Q: What does DFT (PBEsol) give for SnGeS2 (space group Cm) (remark: without LO-TO splitting)?
A: The highest-frequency Γ mode without LO–TO splitting is 235 cm⁻¹.